First-principles data

one NO molecule on free-standing graphene with a six-atom hole (one ring) whose 6 rim atoms each carry one H by transition-state theory on HSE06-D3(BJ) on r2SCAN+rVV10 geometries (remark: not checked against measurements; a lower site may be missing; rough, by a factor of ten or more; no tunnelling) → log10 k (through-sheet barrier-crossing rate k in s⁻¹ per opening, from gas at 1 bar, 25 °C) -22.8, log10 k (through-sheet barrier-crossing rate k in s⁻¹ per opening, from gas at 1 bar, 400 °C) -7.5
one N atom on free-standing monolayer 1H-WS2 with one S vacancy in the upper face by transition-state theory on rev-vdW-DF2 on r2SCAN+rVV10 geometries (remark: not checked against measurements; a lower path may be missing; the atom probably desorbs more easily than it passes; rough, by a factor of ten or more; no tunnelling) → log10 of the rate of crossing the barrier through the sheet in s⁻¹, from where it lands from above, 25 °C -111.1, log10 of the rate of crossing the barrier through the sheet in s⁻¹, from where it lands from above, 400 °C -41.8
single P atom on free-standing h-BN (monolayer), four-atom vacancy of one N and its three neighbours, 6 rim atoms → O by transition-state theory on r2SCAN+rVV10 (remark: not checked against measurements; the atom probably desorbs more easily than it passes; assumes that the spin changes freely; rough, by a factor of ten or more; no tunnelling) → log₁₀ of the rate in s⁻¹ of crossing the membrane's permeation barrier from the landing site (T = 25 °C) -22.1, log10 of the attempt frequency in s⁻¹ for penetrating the sheet from the landing site, 25 °C 10.9, log₁₀ of the rate in s⁻¹ of crossing the membrane's permeation barrier from the landing site (T = 400 °C) -3.7, log10 of the attempt frequency in s⁻¹ for penetrating the sheet from the landing site, 400 °C 10.9
one O atom on free-standing graphene with a six-carbon vacancy (one hexagon) functionalized with 6 F atoms, one per rim carbon by transition-state theory on rev-vdW-DF2 on r2SCAN+rVV10 geometries (remark: not checked against measurements; only between two bound sites, not for getting free; rough, by a factor of ten or more; no tunnelling) → log₁₀ of the rate in s⁻¹ of crossing the membrane's permeation barrier from the landing site (T = 25 °C) -2.8, log₁₀ of the rate in s⁻¹ of crossing the membrane's permeation barrier from the landing site (T = 400 °C) 6.0